Calculated properties

Q: What does r2SCAN meta-GGA give for an O atom (neighbours Ga at 1.81 Å (which has 4 O), Ga at 1.85 Å (4 O), Zn at 2.08 Å (4 O)) in amorphous InGaZnO4 (defect-free, quenched sample 5) (remark: not checked against measurements; a learned potential made the glass)?
A: The initial-state O 1s binding-energy shift (relative to its element's mean in the defect-free film) is 0.60 eV.

Task: estimate the r2SCAN meta-GGA result for an O atom (bonded to 4 Zn; 2.62 Å from the defect) at interstitial H (charge -1; as H on metal; nearest metals Zn at 1.7 Å, Zn at 1.7 Å, In at 2.6 Å, Zn at 2.8 Å and Zn at 3.0 Å) in a-In-Zn-O (cation ratio In:Zn = 1:3) (remark: not checked against measurements; a learned potential made the glass; usually not the lowest form at this charge; includes a lasting rearrangement of the glass; without the cell's charged background, about 0.2 eV higher per unit of positive charge; with the core hole its sign may differ).
Answer: initial-state O 1s binding-energy shift (relative to its element's mean in the defect-free film) -0.73 eV and initial-state O 1s binding-energy shift (relative to the same atom without the defect) -0.03 eV

Task: estimate the r2SCAN meta-GGA result for an O atom (bonded to 2 In and 3 Zn; 3.75 Å from the defect) at interstitial H (charge -1; as a hydroxyl; nearest metals Zn at 2.1 Å, In at 2.4 Å, Zn at 2.5 Å, Zn at 2.6 Å and Zn at 2.9 Å) in amorphous In-Ga-Zn oxide (In:Ga:Zn = 5:1:6) (remark: not checked against measurements; a learned potential made the glass; the structure isn't a minimum in HSE06; it may ionize in a larger cell; metals trap two of the electrons, and in HSE06 such forms are almost never as stable as charge +1; includes a lasting rearrangement of the glass; without the cell's charged background, about 0.2 eV higher per unit of positive charge; with the core hole its sign may differ).
Answer: initial-state O 1s binding-energy shift (relative to its element's mean in the defect-free film) 0.14 eV and initial-state O 1s binding-energy shift (relative to the same atom without the defect) 0.27 eV